Task: estimate the r²SCAN result for Cu5 Si1 Zn2 (I4/mmm).
Answer: optical absorption per unit volume of a small spherical particle in water between 400 and 700 nm 22 μm²/μm³ and optical absorption per unit volume of a small spherical particle in water between 700 and 1350 nm 3.0 μm²/μm³

Task: estimate the r²SCAN result for B2 Ca1 Ru3 (P6/mmm).
Answer: color coordinate L* 74, a* value 1, color parameter b* 11 and chroma C* 11

Q: What does r²SCAN give for V2FePt (P4/mmm)?
A: The bandwidth of hyperbolic dispersion is 0.00 eV and the interband ε2 averaged over 800–2500 nm is 45.

Task: estimate the r²SCAN result for Co7Si (Fm-3m).
Answer: bulk modulus 205 GPa

Q: What does r²SCAN give for Hf3NiSi3 (C2/m)?
A: The real permittivity ε′ at 633 nm is 4.0 and the imaginary part of the dielectric function at 633 nm is 20.

Task: estimate the r²SCAN result for Al2 B2 Ca1 O7 (R-3c).
Answer: heat of formation -3.07 eV atom⁻¹

Q: What does r²SCAN+rVV10 give for As3 Cs1 Hg2 Mg2 (P-4m2)?
A: The mean atomic volume is 26.7 Å³/atom.

Task: estimate the r²SCAN result for Rb2PtH4 (P42/mnm).
Answer: average Bader volume of Rb 29.6 Å^3, average Bader volume of Pt 31.0 Å^3 and average Bader volume of H 11.1 Å^3

Q: What does r²SCAN+rVV10 give for C12H20O5 (C2)?
A: The energy offset between the first and second valence bands is 0.20 eV.

Task: estimate the r²SCAN result for MoCr3Pd12 (P4/mmm).
Answer: Mo 4d projected DOS at the Fermi level (states/eV per Mo atom) 1.50, Cr 3d projected DOS at the Fermi level (states/eV per Cr atom) 1.23 and Pd 4d projected DOS at the Fermi level (states/eV per Pd atom) 0.72

Q: What does r²SCAN+rVV10 shifted to the HSE06 gap give for Na1 Sb1 Te2 (R-3m)?
A: The refractive index at 589 nm (E ⊥ c) is 6.11 and the nc(589 nm) is 4.30.

Q: What does r²SCAN give for Ba2MgSn6 (P-3m1)?
A: The electric field gradient (EFG) Vzz at barium nuclei is -2.05 ×10²¹ V/m², the Ba quadrupolar asymmetry parameter ηQ is 0.00, the magnitude of the Ba quadrupole coupling constant is 11.7 MHz, the max. NQR freq. (Ba) is 5.84 MHz, the electric field gradient (EFG) Vzz at magnesium nuclei is -0.79 ×10²¹ V/m² and the Mg quadrupolar asymmetry parameter ηQ is 0.00.

Q: What does r²SCAN give for Ga9 Pd2 Yb3 (Immm)?
A: The DOS(EF) is 0.56 per eV per atom.

Task: estimate the r²SCAN result for ordered Rb₀.₅Li₀.₅NdMo₂O₈ (C2/c).
Answer: energy offset between the first and second valence bands 0.00 eV

Task: estimate the r²SCAN+U result for Zn2Ta2VO8 (C2/c).
Answer: electron effective mass for density of states calculations 5.8 m₀, effective DOS Nc (T = 300 K) 3.5e+20 cm^-3, energy of the next same-spin conduction band above the lowest conduction band 0.01 eV, mh* 12 m₀, DOS effective mass m*_DOS (holes) 15 m₀ and effective density of states for holes at T = 300 K 1.4e+21 cm^-3

Task: estimate the r²SCAN result for Ca2 Sr1 Zn4 (Immm) (remark: metallic, and in good metals electrons carry most of the heat).
Answer: K/μ 3.05, longitudinal elastic wave velocity (vl) 3.58 km/s, shear-wave speed cs 1.71 km/s, average speed of sound 1.92 km/s, ΘD 194 K and minimum lattice thermal conductivity κ_min 0.45 W/mK

Q: What does r²SCAN give for Ag1 Au1 Sc2 (P4/mmm)?
A: The optical absorption per unit volume of a small spherical particle in water between 400 and 700 nm is 27 μm²/μm³ and the optical absorption per unit volume of a small spherical particle in water between 700 and 1350 nm is 9.9 μm²/μm³.

Task: estimate the r²SCAN+U result for ordered K₁.₅Na₀.₅FeO₄ (P-3m1).
Answer: C11 63.5 GPa, C12 22.0 GPa, C13 16.2 GPa, C33 80.3 GPa, C44 16.9 GPa and C14 -4.6 GPa

Q: What does r²SCAN give for La3IrAg (P-1)?
A: The resistivity × MFP, worst axis is 28.5 ×10⁻¹⁶ Ω m².

Q: What does r²SCAN give for Mn2 N4 Sr3 (Pnna)?
A: The electron effective mass me* along the c direction is 3.3 m₀, the me*[100] is 4.8 m₀ and the me*[010] is 6.0 m₀.

Task: estimate the r²SCAN result for Ag1 Al1 F6 Sr1 (P-31c).
Answer: effective mass of holes in the a–b plane 9.9 m₀ and c-axis hole effective mass 10 m₀

Q: What does r²SCAN shifted to the HSE06 gap give for Ba1 F12 Na4 Pd3 (Im-3)?
A: The absorption threshold for vertical transitions at α = 10 μm⁻¹ is 3.94 eV, the α_dir(589 nm) is 0.00 per μm and the theoretical maximum power conversion efficiency of a 0.5 μm thick solar cell from direct absorption is 0.2 %.

Task: estimate the r²SCAN result for Au1 La4 Pd12 (Im-3m).
Answer: electric field gradient (EFG) Vzz at lanthanum nuclei -0.95 ×10²¹ V/m², La quadrupolar asymmetry parameter ηQ 0.00, magnitude of the La quadrupole coupling constant 4.73 MHz, max. NQR freq. (La) 1.01 MHz and electric field gradient (EFG) Vzz at gold nuclei 0.00 ×10²¹ V/m²

Q: What does r²SCAN+U give for BiMnO3 (Cc)?
A: The DOS(EF) is 0.072 per eV per atom.

Q: What does r²SCAN give for Co1 Ni5 (C2/m)?
A: The plasma frequency is 6.56 eV, the root mean square (RMS) electron velocity on the Fermi surface is 4.23 ×10⁵ m/s, the interconnect figure of merit ρλ is 6.38 ×10⁻¹⁶ Ω m², the ωp,min is 6.00 eV, the maximum plasma energy ħω_p is 7.13 eV and the ρλ along the most favorable axis is 5.05 ×10⁻¹⁶ Ω m².

Task: estimate the r²SCAN+U result for Ca2 Cr1 O6 Ta1 (C2/m).
Answer: me* at 3° from the (100) plane normal 0.44 m₀, me*[010] 1.3 m₀ and electron effective mass me* at 3° from c 1.4 m₀

Task: estimate the r²SCAN+rVV10 result for B1 Ba3 O3 Sb1 (P6₃/mmc).
Answer: G-modulus 29.2 GPa, modulus of elasticity in tension 73.5 GPa, Poisson coefficient 0.26, mass density 5.04 g cm⁻³, inverse volume compressibility 48.6 GPa and universal elastic anisotropy index 0.21

Q: What does HSE give for Cs3 H5 Ni1 (P4/mbm)?
A: The calculated minimum direct band gap is 3.33 eV and the calculated fundamental gap including spin–orbit effects is 3.11 eV.

Q: What does r²SCAN give for Cd2 Cs4 Pb1 Sn1 (Amm2)?
A: The me*[010] is 0.47 m₀, the me*[100] is 0.55 m₀ and the electron effective mass me* along the c direction is 0.71 m₀.

Q: What does r²SCAN give for Mg1 Rh4 Y3 (R-3m)?
A: The calculated Eg is 0.00 eV.

Task: estimate the r²SCAN result for Ir1 Si3 Y3 (C2/m).
Answer: interband ε2 averaged over 800–2500 nm 27

Task: estimate the r²SCAN result for Ba2NiPt6Si (R-3m).
Answer: mean Bader effective charge QB of Ba 1.36 e, mean Bader effective charge QB of Ni 0.11 e, mean Bader effective charge QB of Pt -0.69 e and mean Bader effective charge QB of Si 1.30 e